Computed values

r²SCAN+D3(BJ) run on rhombohedral Cu₃KRb₂AsP (R3m, rhombohedral) (remark: doubtful: it includes the strain energy of another functional's geometry) finished: energy of mixing from Rb2KCu3As2 and Rb2KCu3P2 in the R-3m structure = 0.294 meV/atom